crystal, symmetry, system, method, "near-Fermi-level density of states (DOS, window half-width ≈ 0.4 eV) [states/eV per atom]"
orthorhombic ordered Hf₀.₅Ti₀.₅Si, "Pmc2₁, orthorhombic", (001) plane strained biaxially by +3%, vdW-DF, 0.354
monoclinic RuCo₂NiSi₈, "Cm, monoclinic", -1% strain applied along the [001] axis, r2SCAN meta-GGA, 0.316
tetragonal V₅B₂Si, "I4/mcm, tetragonal", "(001) in-plane biaxial strain of +2%, no out-of-plane cell relaxation", WC, 0.516
rhombohedral Cu₂CdO₄, "R3m, rhombohedral", -, DFT (PBEsol), 0.678